Computed values

Q: What does r²SCAN give for monoclinic AlNbO$_{4}$ in C2/m, No. 12?
A: The separation between the self-trapped electron level and the bottom of the conduction band is 1.20 eV and the E$_{ST}$ (electron) is 0.38 eV.

Q: What does r²SCAN give for Ti$_{5}$C$_{3}$As$_{2}$ in R$\bar{3}$m, No. 166?
A: The shear modulus is 91 GPa and the Young's modulus E is 237 GPa.

Q: What does r2SCAN+rVV10 give for YFeSi in P4/nmm?
A: The magnetic moment per atom is 1.0 μ_B/atom.

Task: estimate the r²SCAN result for ordered CuAlTe$_{0.5}$Se$_{1.5}$ in C2, No. 5.
Answer: volumetric mass density 4.94 g cm⁻³, energy above the lowest-energy combination of other phases 16 meV/atom and cohesive energy of the solid 3.76 eV per atom

Task: estimate the r²SCAN result for the (10-11) surface of grattarolaite (Fe3O3(PO4)) in R3m (remark: may be polar).
Answer: surface energy per unit area 1.1 J/m2

Task: estimate the r²SCAN result for the (111) surface of Ti2Sn3 in Cmce.
Answer: surface energy per unit area 1.1 J/m2

Task: estimate the r²SCAN result for Ba$_{8}$AlRh$_{7}$F$_{40}$ in P$\bar{1}$, No. 2.
Answer: volume 14 Å^3/atom

Q: What does RPBE give for the (100) facet of rock-salt ZrC in Fm$\bar{3}$m, No. 225 (slab: large)?
A: The RPBE ΔE$_{ads}$(*H) is -0.47 eV.